Calculated properties

crystal, space group, system, functional, effective mass of electrons [m_0]
defect chalcopyrite mercury gallium selenide, "I4̄, #82", -, DFT (LDA), 0.10
Al2AsSb, P-4m2, -0.75% biaxial strain in the (001) plane, DFT (LDA), 0.12